amorphous SiO<sub>2</sub> with 4.1 OH/nm², band of the Si-O stretch of OH bonded to Si (mixed with the bend of OH bonded to Si; motion of the slab's own bonds; the higher in wavenumber of 2 such; one mode per cell) at the reacting site after the step O-H* + O-MoCl4* → (O)2MoCl3* + HCl (earlier: MoCl5 binds at O-H and loses Cl as HCl), 1.5 nm² per periodic cell
functional: rev-vdW-DF2
remark: such values missed their lab check in r2SCAN+rVV10; one small patch, and a learned potential made the glass; another conformer than in r2SCAN+rVV10; the product may have lower forms
harmonic frequency ω: 1042 cm⁻¹